According to binary-encounter-Bethe (BEB) theory on G0W0 levels//ωB97X-D3(BJ), gaseous Te(NCO)2 (name: bis(isocyanato)tellurium) (remark: not checked against measurements) has a total electron-impact ionization cross section at 70 eV of 13.6 Å², a total electron-impact ionization cross section at 100 eV of 13.5 Å², a total electron-impact ionization cross section at 200 eV of 11.0 Å², a total electron-impact ionization cross section at 500 eV of 6.65 Å² and a total electron-impact ionization cross section at 1000 eV of 4.08 Å². At the ωB97X-D3(BJ) level, the reactant-side complex (gas-phase protolysis, Hf(CH3O)(OH)3 + H2O → Hf(OH)4 + CH3OH) (in the singlet electronic state) shows an entropy at 298 K and 1 bar relative to the separated reactants of -161.5 J/(mol K) and a total Hirshfeld charge on the first reactant's atoms of -0.16 e.